1. Sc4GaAl3N8 (Pm, no. 6), neutral vacant nitrogen site (next to 2 Ga and 4 Sc), 32-atom cell: RPBE calculated maximum bandgap in the neighbourhood of the Fermi energy 0.543 eV, calculated HOMO-LUMO energy gap ΔEHL 0.000 eV
2. As2S2Se (I41md): r2SCAN+D3(BJ) electron effective mass m* 1.85 mₑ
3. TaC (P63mc), neutral C vacancy (site 2 of 2), 32-atom cell: r2SCAN meta-GGA electronic density of states near the Fermi level (within about 0.4 eV) 0.396 states/eV per atom
4. C11b NbSi2 (I4/mmm), (001) surface, 8.2 Å film: DFT (PBE) electronic density of states near the Fermi level (within about 0.2 eV) 0.370 states/eV per atom